First-principles data

[r2SCAN+rVV10] BaMgPd (Cmcm): electrons per atom (filled shells, Ba 5p) = 6.0, band centre from the Fermi level (filled shells, Ba 5p) = -14.27 eV, electrons per atom (filled shells, Pd 4d) = 9.7, band centre from the Fermi level (filled shells, Pd 4d) = -3.07 eV
[r2SCAN+rVV10] K2PmHoTe4 (P2/m): electrons per atom (filled shells, Te 5p) = 4.8, band centre from the valence band top (filled shells, Te 5p) = -1.68 eV